DFT results

GaN channel with a Ti₀.₉Sn₀.₁O₁.₇₁N₀.₁₉ dielectric; r2SCAN with hybrid band edges (remark: a learned potential made the glass); hole injection barrier: 0.356 eV
ZrO₂/La₃Sc interface; r2SCAN with HSE06 band edges (remark: a learned potential made the glass; doubtful); p-type barrier height: 4.327 eV
Al₂O₃/crystalline RuV interface, interfacial oxygen 2 nm⁻²; r2SCAN with HSE06 band edges (remark: a learned potential made the glass; doubtful); p-type barrier height: 3.976 eV
Al₂O₃/Zn₃Sn interface; r2SCAN with HSE06 band edges (remark: a learned potential made the glass; doubtful); p-type barrier height: 4.295 eV
ZrO₂/crystalline Pt₃Mo interface, interfacial oxygen 4.5 nm⁻²; r2SCAN with HSE06 band edges (remark: a learned potential made the glass; doubtful); p-type barrier height: 2.675 eV
ZrO₂/Y₃Ba interface; r2SCAN with HSE06 band edges (remark: a learned potential made the glass; doubtful); p-type barrier height: 4.369 eV
HfSiO₄/crystalline HfTa interface, interfacial oxygen 7 nm⁻²; r2SCAN with HSE06 band edges (remark: a learned potential made the glass; doubtful); p-type barrier height: 4.852 eV
ZrO₂/crystalline Ti₃Al interface, interfacial oxygen 2 nm⁻²; r2SCAN with HSE06 band edges (remark: a learned potential made the glass; doubtful); p-type barrier height: 4.162 eV
ZrO₂/largely disordered Hf₃Pt interface; r2SCAN with HSE06 band edges (remark: a learned potential made the glass; doubtful); p-type barrier height: 4.291 eV
4H-SiC channel with a Si₀.₉P₀.₁O₂.₀₅ dielectric; r2SCAN with hybrid band edges (remark: a learned potential made the glass); hole injection barrier: 3.191 eV
SiO₂/PdTa interface; r2SCAN with HSE06 band edges (remark: a learned potential made the glass; doubtful); p-type barrier height: 4.862 eV
W3Be on amorphous HfO2; r2SCAN with HSE06 band edges (remark: a learned potential made the glass; doubtful); p-type barrier height: 4.108 eV
Al₂O₃/crystalline W₃Ti interface, interfacial oxygen 4.5 nm⁻²; r2SCAN with HSE06 band edges (remark: a learned potential made the glass; doubtful); p-type barrier height: 3.793 eV
ZrO₂/crystalline AlNb interface, interfacial oxygen 7 nm⁻²; r2SCAN with HSE06 band edges (remark: a learned potential made the glass; doubtful); p-type barrier height: 4.085 eV
HfSiO₄/Ir₃Hf interface; r2SCAN with HSE06 band edges (remark: a learned potential made the glass; doubtful); p-type barrier height: 4.372 eV
GaN channel with a Dy₀.₆Hf₀.₄O₁.₄₆N₀.₁₆ dielectric; r2SCAN with hybrid band edges (remark: a learned potential made the glass; 4f levels left out); hole injection barrier: 0.521 eV